First-principles data

zircon (ZrSiO4), Y_Zr–V_O center, charge -1, atom: O with 1 Si at 1.61 Å, 1 Zr at 2.20 Å and 1 Y at 2.24 Å, 2.2 Å from the defect by HSE06 ΔSCF on r²SCAN geometries (remark: such values missed their lab check) -> O 1s BE shift vs. pristine crystal -0.60 eV
amorphous In2O3 with an amorphous HfO2 overlayer, O atom (bonded to 3 In at 2.04 to 2.30 Å; 3.7 Å from the defect's centre; 4.1 Å into the amorphous In2O3 from the interface) at an O vacancy with 2 N in place of 2 O beside it (charge +3; spin moment 1 μB; 1.0 Å into the amorphous In2O3 from the interface) in a stack by PBEsol ΔSCF on HSE06 geometries (remark: atoms' shifts narrowly missed their lab check; one small model of the interface; the mean of any spin-split line; includes a wider rearrangement of the stack; an unsure alignment; atoms move off their sites; the defect has rebonded away from its first site) -> ΔBE (O 1s, same atom, with defect minus without) 0.29 eV
α-Al2O3 (R-3c), Hf_Al–Hf_Al center, charge -2, atom: O with 2 Al at 1.72 to 1.84 Å and 2 Hf at 2.02 Å, 2.0 Å from the defect by PBEsol ΔSCF on r²SCAN geometries (remark: such values missed their lab check) -> O 1s BE shift vs. pristine crystal -1.42 eV
non-crystalline HfO2 on top of a single MoS2 monolayer, O atom (bonded to 3 Hf at 2.07 to 2.24 Å; 0.0 Å from the defect's centre; 1.5 Å into the amorphous HfO2 from the interface) at an O dangling bond (backed by three Hf) (charge -1; 1.5 Å into the amorphous HfO2 from the interface) in a stack by HSE06 ΔSCF on HSE06+D3(BJ) geometries (remark: atoms' shifts narrowly missed their lab check; one small model of the interface) -> O 1s chemical shift from the average binding energy in the bulk-like region of the amorphous HfO2 in the absence of the defect -1.24 eV
Al2O3 on the cation-terminated (001) face of In0.5Ga0.5As, O atom (bonded to 3 Al at 1.77 to 1.80 Å; 2.3 Å from the defect's centre; 2.7 Å into the amorphous Al2O3 from the interface) at an O vacancy (charge 0; 1.7 Å into the amorphous Al2O3 from the interface) in a stack by HSE06 ΔSCF (remark: atoms' shifts narrowly missed their lab check; one small model of the interface; the alloy is an ordered stand-in; includes a wider rearrangement of the stack; its carriers may lie in a trap of the stack's own) -> O 1s chemical shift from the average binding energy in the bulk-like region of the amorphous Al2O3 in the absence of the defect 0.87 eV
SiO2 on (001) silicon, O atom (bonded to 1 Si at 1.60 Å and 1 Al at 1.68 Å with an angle of 121°; bonded to the added Al; 4.3 Å into the amorphous SiO2 from the interface) at a Si dangling bond (backed by three O) with Al in place of the Si (charge 0; 3.2 Å into the amorphous SiO2 from the interface) in a stack by r²SCAN ΔSCF on HSE06 geometries (remark: atoms' shifts narrowly missed their lab check; one small model of the interface) -> ΔBE (O 1s, same atom, with defect minus without) -0.45 eV
amorphous multicomponent oxide with In, Ga and Zn cations in a mole ratio of 1:1:4, O atom (of those within 4 Å) whose 1s level changes most at an O vacancy holding one H (charge +1) by HSE06 ΔSCF on r²SCAN geometries (remark: not checked against measurements; a learned potential made the glass; without the cell's charged background, about 0.2 eV higher per unit of positive charge; some sites include a lasting rearrangement of the glass) -> O 1s ⟨ΔEb⟩ over 18 sites (zero at the mean O binding energy of the film without defects) 0.30 eV, lowest O 1s core-level shift among 18 sites, relative to the mean O 1s binding energy of the defect-free film -0.86 eV, highest O 1s core-level shift among 18 sites, relative to the mean O 1s binding energy of the defect-free film 1.03 eV, ΔBE(O 1s) vs. the defect-free film's O mean, avg. of the 4 sites bonded to 1 Ga + 3 Zn 0.27 eV, ΔBE(O 1s) vs. the defect-free film's O mean, avg. of the 4 sites bonded to 2 In + 2 Zn 0.62 eV
cubic Y2O3 (Ia-3), Ge on Y's site next to interstitial H, charge +2, on the Y site with 6 O at 2.25 to 2.33 Å, atom: O with 1 H at 0.99 Å, 3 Y at 2.28 to 2.33 Å and 1 O at 2.61 Å, 1.0 Å from the defect by PBEsol ΔSCF on r²SCAN geometries (remark: such values missed their lab check) -> O 1s BE shift vs. pristine crystal 2.39 eV